At the r²SCAN level, an O atom (bonded to 2 Ga and 1 Zn; 3.91 Å from the defect) at interstitial H (charge -1; as H on metal; nearest metals Zn at 1.6 Å, In at 1.9 Å, In at 2.8 Å, Ga at 3.1 Å and In at 3.4 Å) in amorphous indium gallium zinc oxide with an atomic ratio of In:Ga:Zn = 3:2:1 (remark: such values missed their lab check; a learned potential made the glass; usually not the lowest form at this charge; includes a lasting rearrangement of the glass; the sign means little, as η is near 1) shows a ¹⁷O quadrupolar coupling constant C_Q of 4.75 MHz and an EFG tensor asymmetry of 0.91.